First-principles data

KAu2Cd3 (space group C2/m) by DFT (LDA) → theoretical band gap 0.0 eV
SrAl2S4 (strontium aluminum sulfide) (space group Fddd, orthorhombic) by DFT-HSE06 → theoretical band gap 4.8 eV
Rb2SnO3 (rubidium tin oxide) (space group Cmcm, orthorhombic) by DFT-r2SCAN → theoretical band gap 3.0 eV
Ag3B5O9 (space group P212121, orthorhombic) by DFT-HSE06 → theoretical band gap 3.2 eV